[r²SCAN+rVV10 with HSE06 band edges] Al₂O₃(0001) [R3̄c]/PbS(111) [Fm3̄m]: valence band discontinuity ΔE_v (positive if higher in Al₂O₃) = -3.99 eV
[r²SCAN+rVV10 with HSE06 band edges] Sr₃SiO(010) [Pnma]/RbAlF₄(001) [P4/mbm]: valence band discontinuity ΔE_v (positive if higher in Sr₃SiO) = 8.34 eV, conduction band discontinuity ΔE_c (positive if higher in Sr₃SiO) = -0.64 eV
[r²SCAN+rVV10 with HSE06 band edges] InBO₃(101̄1) [R3̄c]/HfO₂(010) [Pbca]: valence band discontinuity ΔE_v (positive if higher in InBO₃) = 0.03 eV, conduction band discontinuity ΔE_c (positive if higher in InBO₃) = -1.22 eV
[r²SCAN+rVV10 with HSE06 band edges] R-3m KLaS2(10-14) on Ia-3d Y3Al5O12(100): valence band discontinuity ΔE_v (positive if higher in KLaS₂) = 1.55 eV, conduction band discontinuity ΔE_c (positive if higher in KLaS₂) = -1.25 eV